DFT results

| formula | system | method | remark | result |
|---|---|---|---|---|
| (110)-oriented germanium in which every top surface atom carries one H atom | etch step (*Ge)(*GeH)2Ge(NH2) + HCl(g) → (*Ge)(*GeH)GeCl(NH2) + *GeH2 (HCl breaking the Ge-Ge chain bond), in-plane cell area of 1.36 nm² | r²SCAN+rVV10 | a proton is already shared or passed in the adsorbed state | zero-point correction to the activation barrier (from the adsorbed state) -0.15 eV; zero-point correction to the adsorption energy before reaction 0.16 eV |
| hydroxylated α-cristobalite SiO2(101) (single silanols, 4.9 OH/nm²) | reaction O-Pd(acac)* + H2 → O-PdH* + Hacac (co-reactant's ligand exchange; following O-H* + Pd(acac)2 → O-Pd(acac)* + Hacac; the grafted Pd is bonded to one O and one OH of the surface), simulation cell of area 1.63 nm² | r²SCAN+rVV10 | - | zero-point correction to the activation barrier (from the adsorbed state) 0.03 eV; zero-point correction to the transition-state energy (relative to the separated reactants) 0.09 eV; zero-point correction to the adsorption energy before reaction 0.06 eV; zero-point correction to the reaction energy (from the separated reactants to the separated products) 0.18 eV |